Computed values

We ran ωB97M-V//r2SCAN+rVV10 on the reaction O-H* + Hf(MeCp)2Me(OMe) → O-Hf(MeCp)2Me* + MeOH (Hf(MeCp)2Me(OMe) = methoxo(methyl)bis(methylcyclopentadienyl)hafnium) at a full inhibitor layer of bis(dimethylamino)dimethylsilane (bound by SiMe2(NMe2)2 + H* → SiC4H12N* + C2H7N; 2.1 per nm²), less one molecule per cell, on a-SiO2 (4.1 OH/nm²) (lateral cell area: 1.45 nm²) (remark: not checked against measurements; one patch of a glass that a learned potential made; the reference layer relaxed to a lower form; the slab has a lower form) and found that its apparent barrier (transition state vs. separated reactants) is -0.37 eV, its ETS − EIS, with the adsorbed state as initial state (IS) is 0.68 eV, its ETS(inhibited) − ETS(uninhibited), each at its best site is 0.55 eV, its reaction energy to the adsorbed products, relative to the separated reactants is -0.75 eV and its overall reaction energy, separated reactants to separated products is -0.62 eV.
We ran r2SCAN+rVV10//rev-vdW-DF2 on the reaction Mo(CH3NCH2)* → Mo* + CH3NCH2* on Mo/N-terminated β-Mo2N(001) (remark: this method puts whole depositions too far uphill) and found that its ΔEr (each adsorbed species calculated separately) is 0.23 eV.